montroydite (mercury monoxide), positive charge carriers (holes) by r2SCAN + spin-orbit coupling => S (300 K, doping 1e+18 cm⁻³) 656 uV/K, S (300 K, doping 1e+19 cm⁻³) 459 uV/K, S (300 K, doping 1e+20 cm⁻³) 268 uV/K, S (300 K, doping 1e+21 cm⁻³) 115 uV/K
Na3WO4F (Pnma) by r²SCAN => O a-axis RMS displacement at 298 K 0.157 Å, RMS atomic displacement (O, b axis, 298 K) 0.151 Å, root-mean-square displacement of oxygen along the c axis at 298 K 0.131 Å, F a-axis RMS displacement at 298 K 0.104 Å, RMS atomic displacement (F, b axis, 298 K) 0.122 Å, root-mean-square displacement of fluorine along the c axis at 298 K 0.121 Å
silver mercuric iodide (Ag₂HgI₄) (P4̄2m, tetragonal) by r2SCAN+rVV10 and r2SCAN => effective e33 along the optimum direction 0.39 C m⁻², effective d33 along the optimum direction 25.8 pC/N, maximum shear piezoelectric charge constant 51.3 pC/N, magnitude of the piezoelectric charge constant under hydrostatic pressure 0.0 pC/N, effective g33 along the optimum direction 274 mV m/N, (k_t²)_max 5.9 %
AgGeF₅ (C2/c, monoclinic) by r²SCAN => rms vibrational amplitude of silver along a single axis at T = 298 K 0.140 Å, rms vibrational amplitude of germanium along a single axis at T = 298 K 0.111 Å, rms vibrational amplitude of fluorine along a single axis at T = 298 K 0.150 Å
Y₂ZnO₄ (C2/m, monoclinic) by r²SCAN => rms vibrational amplitude of yttrium along a single axis at T = 0 K 0.035 Å, rms vibrational amplitude of zinc along a single axis at T = 0 K 0.050 Å, rms vibrational amplitude of oxygen along a single axis at T = 0 K 0.056 Å
Sr₄Fe₄O₁₁ (Cmmm, orthorhombic) by r2SCAN+U => isochoric specific heat capacity (298 K) 0.516 J/(g K)
TiGeSb (P4/nmm, tetragonal) by r²SCAN => ρ(300 K) 25 μΩ-cm
Gd₂Hf₂O₅S₂ (I4/mmm, tetragonal) by r²SCAN => lattice vibrational free energy at 50 K 53 meV/atom, lattice vibrational free energy at 100 K 51 meV/atom, lattice vibrational free energy at 200 K 38 meV/atom, lattice vibrational free energy at 298 K 16 meV/atom, lattice vibrational free energy at 600 K -88 meV/atom, lattice vibrational free energy at 1000 K -284 meV/atom
K2Na(NH2)3 (P42/m) by r²SCAN => N–H nearest-neighbor distance 1.02 Å, Na–N nearest-neighbor distance 2.34 Å, K–N nearest-neighbor distance 2.87 Å
Ca₂Zn₃Ga (Cm, monoclinic) by r²SCAN => Tc (μ* = 0.10) 0.18 K, Tc (μ* = 0.16) 0.00 K
Cu₂MgO₄ (I4₁/a, tetragonal), calculated at 300 K by r²SCAN => 50% quantile of the κL-weighted phonon frequency distribution for a 100 nm grain size 97 cm^-1, 90% quantile of the κL-weighted phonon frequency distribution for a 100 nm grain size 302 cm^-1
Ba₂Ag₂TeSF₂ (P4mm, tetragonal), positive charge carriers (holes) by r2SCAN + spin-orbit coupling => (PF/τ)_max (600 K, abs(S) ≥ 100 μV/K) 15 ×10¹⁰ W/(m K² s)